Calculated properties

- α-Al2O3 (R-3c), P on O's site, charge -1, no free-carrier scattering, 1e20 defects/cm³, averaged over directions: r2SCAN + T-matrix and Boltzmann transport (remark: this method missed its lab check on dopants that give free carriers; the defect's scattering is probably a little low) LTC at 300 K with the defect modelled solely by changes in interatomic force constants 29.6 W m-1 K-1
- gas-phase reaction TiH4 → TiH3 + H: a collision-limit estimate on ωB97M(2)//PBE0-D3(BJ) (remark: not checked against measurements) upper limit of log10 k∞ (k∞ in s⁻¹) at 200 °C -7.5, upper limit of log10 k∞ (k∞ in s⁻¹) at 300 °C -3.3, upper limit of log10 k∞ (k∞ in s⁻¹) at 400 °C -0.2